DFT results

ωB97M-V//ωB97X-D3(BJ) predicts that gaseous MoCl5(py) (name: pentachloro(pyridine)molybdenum) has a molybdenum 4d content of the orbital containing the added electron in the relaxed negative ion of 65 %, a chlorine 3p content of the orbital containing the added electron in the relaxed negative ion of 31 % and a √⟨r²⟩ of the excess-electron orbital at the anion's equilibrium structure of 1.7 angstrom.

ωB97M-V//ωB97X-D3(BJ) gives gaseous MoCl(NCMe)2 (name: bis(acetonitrile)chloromolybdenum) a molybdenum 4d content of the orbital containing the added electron in the relaxed negative ion of 74 %, a nitrogen 2p content of the orbital containing the added electron in the relaxed negative ion of 7 %, a carbon 2p content of the orbital containing the added electron in the relaxed negative ion of 6 %, a molybdenum 5s content of the orbital containing the added electron in the relaxed negative ion of 6 % and a √⟨r²⟩ of the excess-electron orbital at the anion's equilibrium structure of 1.6 angstrom.